First-principles data

compound	symmetry	case	functional	remark	result
Co₂BiO₆	P3̄1m, #162	(112̄0) surface plane, 9.7 Å film	r2SCAN	-	near-Fermi-level density of states (DOS, window half-width ≈ 0.2 eV) 0.434 states/eV per atom; spin polarization ratio near the Fermi energy 38.10 %; highest spin moment of any atom 1.698 μ_B
AgCuAl	I4mm, #107	(100) surface plane, 7.8 Å film	r2SCAN	-	near-Fermi-level density of states (DOS, window half-width ≈ 0.2 eV) 0.298 states/eV per atom
ThPt₂	I4/mmm, #139	(100) surface plane, 6.2 Å film	PBEsol	doubtful	near-Fermi-level density of states (DOS, window half-width ≈ 0.2 eV) 0.431 states/eV per atom
SmRh₂Ge₂	I4/mmm, #139	-	PBEsol+U	-	near-Fermi-level density of states (DOS, window half-width ≈ 0.2 eV) 0.450 states/eV per atom; spin polarization ratio near the Fermi energy 28.66 %; highest spin moment of any atom 5.661 μ_B
MoRu4Co	P-6m2	-	r²SCAN+rVV10	-	near-Fermi-level density of states (DOS, window half-width ≈ 0.2 eV) 0.883 states/eV per atom; spin polarization ratio near the Fermi energy -2.38 %; highest spin moment of any atom 1.813 μ_B
Mg4ZnGa	P4/mmm	(110) surface, 4.6 Å film	PBEsol	-	near-Fermi-level density of states (DOS, window half-width ≈ 0.2 eV) 0.446 states/eV per atom
Rh₅CuAl₆	Immm, #71	(001) surface plane, 12.8 Å film	HSE06	-	near-Fermi-level density of states (DOS, window half-width ≈ 0.2 eV) 0.280 states/eV per atom
TaPt₈	I4/mmm, #139	(001) surface plane, 7.8 Å film	r2SCAN	-	near-Fermi-level density of states (DOS, window half-width ≈ 0.2 eV) 1.005 states/eV per atom
CoNi₂Te₂	Ibam, #72	(010) surface plane, 5.2 Å film	r2SCAN	-	near-Fermi-level density of states (DOS, window half-width ≈ 0.2 eV) 1.118 states/eV per atom
VNi₃	Pmmn, #59	-	r2SCAN	-	near-Fermi-level density of states (DOS, window half-width ≈ 0.2 eV) 0.785 states/eV per atom
FeIr₂Pd	R3m, #160	-	SOGGA	-	near-Fermi-level density of states (DOS, window half-width ≈ 0.2 eV) 1.123 states/eV per atom; Fermi velocity averaged over the Fermi surface 3.348 10⁵ m/s; spin polarization ratio near the Fermi energy 37.88 %; highest spin moment of any atom 1.875 μ_B
Fe₄CoGa	P4/mmm, #123	-	r2SCAN	-	near-Fermi-level density of states (DOS, window half-width ≈ 0.2 eV) 0.556 states/eV per atom; spin polarization ratio near the Fermi energy -43.50 %; highest spin moment of any atom 2.918 μ_B
La₂CoAg	P2₁/m, #11	(010) surface plane, 11.1 Å film	r²SCAN+rVV10	-	near-Fermi-level density of states (DOS, window half-width ≈ 0.2 eV) 0.874 states/eV per atom
SrAuZn2Sn	I4mm	-	mBEEF	-	near-Fermi-level density of states (DOS, window half-width ≈ 0.2 eV) 0.356 states/eV per atom
Ti₄C₂PSe	P6̄m2, #187	(112̄0) surface plane, 4.8 Å film	SOGGA	-	near-Fermi-level density of states (DOS, window half-width ≈ 0.2 eV) 0.650 states/eV per atom
SrY₄In₅	P4/mmm, #123	(101) surface plane, 11.1 Å film	rev-vdW-DF2	doubtful	near-Fermi-level density of states (DOS, window half-width ≈ 0.2 eV) 0.903 states/eV per atom